PdNiIn₂ (Fm3̄m), (110)-oriented surface, 9.0 Å thick film | DFT (LDA) | vacuum work function: 4.8 eV
Ta₄Co₅ (I4/mmm), (100)-oriented surface, 12.0 Å thick film | DFT-HSE06 | vacuum work function: 3.8 eV
Co2GaAl (Fm-3m), (110) surface, 6.0 Å film | DFT-PBEsol | vacuum work function: 4.9 eV
SrPd₂P₄ (I4/mmm), (100)-oriented surface, 6.9 Å thick film | DFT-HSE06 (remark: doubtful) | vacuum work function: 4.3 eV